First-principles data

NbB2 (niobium diboride) [P6/mmm, hexagonal], F in an interstitial position, HF and H2 partial pressures of 1 bar each, compound formation neglected
functional: r2SCAN meta-GGA
remark: not checked against measurements; the real crystal is probably full of vacancies, unlike this ideal one
common logarithm of the equilibrium F-to-host atom ratio in solid solution at 100 °C: -86.9
common logarithm of the equilibrium F-to-host atom ratio in solid solution at 400 °C: -50.4
common logarithm of the equilibrium F-to-host atom ratio in solid solution at 800 °C: -33.4